First-principles data

Sc<sub>2</sub>AlN<sub>3</sub> (space group Pmmn) by r2SCAN -> E<sub>f</sub> -1.89 eV per atom
ZrPd3Au2 (space group Cmmm), -2% biaxial strain in the (001) plane by LDA -> DOS within ~0.2 eV of E<sub>F</sub> 0.372 states/eV per atom